Calculated properties

LaRhAl2 (Cmcm, No. 63)
functional: HSE06
average DOS within approximately ±0.2 eV of the Fermi level: 0.466 states/eV per atom